Calculations on the (11-20) surface plane of Lu₂O₂Se (lutetium oxyselenide) (P6₃/mmc) (3.7 Å thin film) with r2SCAN+D3(BJ) yield a surface energy of 1.2 J m-2.
Calculations on the (110) surface of RbKNaSb (F-43m) (11.5 Å film) with HISS (remark: doubtful: it includes the strain energy of another functional's geometry) yield a surface energy of 0.3 J m-2.